Computed values

Task: estimate the DFT-r2SCAN result for amorphous W39Si23N38 with one W atom replaced by Ag (mean over sites) (remark: not checked against measurements; a learned potential made the glass).
Answer: E_sub (vs. bulk Ag and bulk W) 1.20 eV